DFT results

B-tantala, +2.25% (010) biaxial strain by PBEsol (remark: doubtful) → effective mass of electrons 2.05 m_0
ZrMoNiSi$_2$ (I$\bar{4}$m2) by PBE → near-Fermi-level density of states (DOS, window half-width ≈ 0.2 eV) 0.737 states/eV per atom, elastic constant C$_{11}$ 163.7 GPa, elastic constant C$_{12}$ 167.5 GPa, elastic constant C$_{13}$ 147.1 GPa, elastic constant C$_{33}$ 262.2 GPa, elastic constant C$_{44}$ 61.11 GPa